DFT results

NiCu (P6<sub>3</sub>/mmc) by r2SCAN+rVV10 -> D(E) averaged from about 0.4 eV below to about 0.4 eV above E<sub>F</sub> 1.071 states/eV per atom
SnSeTe (C2/m), (110) slab, 15.1 Å thick film by r2SCAN -> computed band gap 0.0 eV
Ca<sub>3</sub>Mg<sub>3</sub>Pd<sub>5</sub>AuGa<sub>6</sub> (P31m), long dopant–dopant distance by HISS -> D(E) averaged from about 0.4 eV below to about 0.4 eV above E<sub>F</sub> 0.322 states/eV per atom
laurionite-type SrHOI, (010) slab, 6.3 Å thick film by PBEsol+D3(BJ) -> ionization energy 5.0 eV